Within r2SCAN+rVV10 on r2SCAN geometries, an extra Ge atom in hydrogenated amorphous carbon (a-C:H) with 36% H (Fermi level at mid-gap) (remark: not checked against measurements; the glass is a bond-switching model; no lower charge was tried) is found to have a ground-state charge state of 0.00 e.
a single interstitial Rh atom in a-ZnSnO$_3$ (E$_F$ = E$_{CBM}$ − E$_g$/2) was studied in DD-PBE0 on r2SCAN geometries (remark: not checked against measurements; a learned potential made the glass), where its ground-state charge state equals 3 e.
Within HSE06 on r2SCAN geometries, Ni on Ga's site at the As core of the Frank partial of vacancy type in GaAs (gallium arsenide) (space group F-43m, No. 216) (b = 1/3⟨111⟩, line direction ⟨110⟩, stacking fault on (111), lowest-energy core structure found, one defect per 16.0 Å of dislocation line) (remark: not checked against measurements) is found to have an equilibrium charge state q at the dislocation core for E$_F$ = E$_{VBM}$ + E$_g$/2 of -1 e, a most stable charge state in the bulk with the Fermi level at mid-gap of -1 e, a (0/-1) transition level above the bulk valence band maximum for the defect in bulk material of 0.11 eV and a (-1/-2) transition level above the bulk valence band maximum for the defect in bulk material of 1.26 eV.
Within PBEsol on r2SCAN geometries, one excess Ir atom in hydrogenated a-SiCN at 21 at.% H (E$_F$ = E$_{CBM}$ − E$_g$/2) (remark: not checked against measurements; the glass is a bond-switching model; the guest binds to a flaw of the glass in some cells) is found to have a ground-state charge state of 1 e.
an extra Ir atom in organosilicate glass (SiCOH) with one methyl group to each Si (Fermi level at mid-gap) was studied in HSE06 on r2SCAN geometries (remark: not checked against measurements; the glass is a bond-switching model), where its ground-state charge state equals 0.00 e.
Within r2SCAN+rVV10 on r2SCAN geometries, Ca interstitial in hydrogenated amorphous silicon (a-Si:H, 10 at.% H) (E$_F$ = E$_{CBM}$ − E$_g$/2) (remark: not checked against measurements; a learned potential made the glass; no lower charge was tried) is found to have a ground-state charge state of 0.00 e.
Al on Zn's site at the threading screw (c-type) dislocation in ZnO (zinc oxide) (space group P6$_3$mc, No. 186) (Burgers vector b = [0001], ξ ∥ [0001], most stable core structure found, defect spacing of 10.4 Å along the dislocation line) was studied in HSE06 on r2SCAN geometries (remark: not checked against measurements), where its equilibrium charge state q at the dislocation core for E$_F$ = E$_{VBM}$ + E$_g$/2 equals 1 e and its most stable charge state in the bulk with the Fermi level at mid-gap equals 1 e.
Within HSE06 on r2SCAN geometries, Cr on Si's site at the Si core of the basal 30° Shockley partial in SiC (space group P6$_3$mc, No. 186) (4H polytype, Burgers vector 1/3⟨1-100⟩, line along ⟨11-20⟩, glide plane (0001), core structure: glide set, with its core atoms paired along the line, one defect per 12.3 Å of line) (remark: not checked against measurements) is found to have an equilibrium charge state q at the dislocation core for E$_F$ = E$_{VBM}$ + E$_g$/2 of 0.00 e, a most stable charge state in the bulk with the Fermi level at mid-gap of 0.00 e, a (+1/0) transition level above the bulk valence band maximum for the defect at the dislocation core of 0.98 eV, a (0/-1) transition level above the bulk valence band maximum for the defect at the dislocation core of 1.82 eV, a (+1/0) transition level above the bulk valence band maximum for the defect in bulk material of 0.01 eV and a (0/-1) transition level above the bulk valence band maximum for the defect in bulk material of 2.36 eV.
Within HSE06 on r2SCAN geometries, Rh on Si's site at the perfect 60° dislocation in Si (space group Fd-3m, No. 227) (Burgers vector 1/2⟨110⟩, line along ⟨110⟩, glide plane (111), core structure: glide set, with a 5/7 ring and its core atoms paired along the line, one defect per 15.4 Å of line) (remark: not checked against measurements) is found to have an equilibrium charge state q at the dislocation core for E$_F$ = E$_{VBM}$ + E$_g$/2 of -1 e, a most stable charge state in the bulk with the Fermi level at mid-gap of 1 e, a (0/-1) transition level above the bulk valence band maximum for the defect at the dislocation core of 0.53 eV, a (+1/0) transition level above the bulk valence band maximum for the defect in bulk material of 0.59 eV and a (0/-1) transition level above the bulk valence band maximum for the defect in bulk material of 0.88 eV.
As on Se's site at the Se core of the 30° Shockley partial in ZnSe (zinc selenide) (space group F-43m, No. 216) (Burgers vector 1/6⟨112⟩, line direction ⟨110⟩, glide plane (111), lowest-energy core found, one defect per 16.0 Å of line) was studied in HSE06 on r2SCAN geometries (remark: not checked against measurements), where its equilibrium charge state q at the dislocation core for E$_F$ = E$_{VBM}$ + E$_g$/2 equals 1 e, its most stable charge state in the bulk with the Fermi level at mid-gap equals -1 e and its (0/-1) transition level above the bulk valence band maximum for the defect in bulk material equals 0.53 eV.
Within DD-PBE0 on r2SCAN geometries, a single interstitial Mo atom in a-SrTiO$_3$ (E$_F$ = E$_{CBM}$ − E$_g$/2) (remark: not checked against measurements; a learned potential made the glass) is found to have a ground-state charge state of 4 e.
Within HSE06 on r2SCAN geometries, a single interstitial Ni atom in a-ZrO$_2$ (E$_F$ = E$_{CBM}$ − E$_g$/2) (remark: not checked against measurements; a learned potential made the glass) is found to have a ground-state charge state of 2 e.
Within HSE06 on r2SCAN geometries, an extra Mg atom in amorphous La2O3 (Fermi level at mid-gap) (remark: not checked against measurements; a learned potential made the glass; this method may prefer other sites) is found to have a ground-state charge state of 2 e.
Within PBEsol on r2SCAN geometries, one excess Fe atom in hydrogenated a-SiCN at 39 at.% H (E$_F$ = E$_{CBM}$ − E$_g$/2) (remark: not checked against measurements; the glass is a bond-switching model) is found to have a ground-state charge state of 0.00 e.